Simulation summary

| crystal | space group | case | functional | result |
|---|---|---|---|---|
| Ti₄Hf₃Sc₈ZnN₁₆ | R3m | - | r2SCAN, for the best-conducting or the mean polarisation | energy ħω_pl of the lowest plasma resonance (highest-conductivity or mean polarisation) 1.93 eV |
| ZrSnTe3 | R-3 | - | strained cells' stresses (r2SCAN+rVV10) | longitudinal elastic stiffness given to AMSET 60 GPa |
| TiSeS | R3m | - | r2SCAN+rVV10 | formation energy -1.39 eV/atom |
| AgKGeS₃ | Pc | gap: HSE06, wavelength: 193, period: 100, width: 30, height: 150 | r2SCAN with the gap of HSE06, with independent particles | film n at 193 nm 2.33; imaginary part of the film's refractive index at 193 nm 1.18 |
| TcW₃ | Fm3̄m | (110) slab | r2SCAN | surface formation energy 3.22 J m⁻² |
| Au₃AsS₃ | R3c | temperature: 600, carriers: electrons, doping: 19 | phonons at Γ and the response to a field (r2SCAN+rVV10) | static dielectric constant used in AMSET 10.2; effective polar optical phonon energy 23 meV |
| TlLi₃F₆ | Pna2₁ | gap: G0W0 | the Bethe-Salpeter equation (on r2SCAN's bands) | Eb^BSE (lowest singlet exciton) 1.848 eV; energy separation from S1 to the first bright excitonic state 0.000 meV; splitting between the lowest singlet and the first non-dark singlet 0.000 meV; total oscillator strength f_tot of the first bright exciton 0.13 per nm³; oscillator strength of the first bright exciton along its strongest polarization direction 0.4 per nm³; ΔEST 804.6 meV |
| NbPbTl₃O₅ | Cm | (101̄) slab | r2SCAN | surface formation energy 0.19 J m⁻² |
| Cs2Te2 | Pbam | (110) surface | r2SCAN+rVV10 | surface formation energy 0.30 J m⁻² |
| Pb₃LaO | P4/nmm | - | r2SCAN | average volume per atom 27.2 A^3/atom |
| BeHgTe₂ | I4̄2d | - | r2SCAN+rVV10 | average volume per atom 27.7 A^3/atom |
| Au₃AgO₆ | P1 | - | HSE06 | calculated smallest direct band-gap energy Eg,dir 2.15 eV |